- ordered Ga0.5Al0.5As (Cm, No. 8), V_Ga (q = 0) defect (site 2 of 3), 36-atom cell: DFT-PBEsol (remark: doubtful) net μ_spin per cell 0.250 μ_B, largest on-site spin moment 0.035 μ_B
- ordered Hf0.5Ti0.5O2 (P21212, No. 18), V_Ti (q = 0) defect, 24-atom cell: PBE+U net μ_spin per cell 4 μ_B, largest on-site spin moment 0.666 μ_B
- orthorhombic CaCl2 (Pnnm, No. 58), Sb_Ca defect, 25% Sb: PBEsol+D3(BJ) net μ_spin per cell 1 μ_B, largest on-site spin moment 0.346 μ_B
- Zn3P2S8 (P-4n2), Ga substituting for Zn (site 2 of 2), 1 in 6: RPBE+D3 (remark: doubtful: the moment doesn't fit the electron count, so bands are partly filled on this k-mesh) net μ_spin per cell 0.700 μ_B, largest on-site spin moment 0.173 μ_B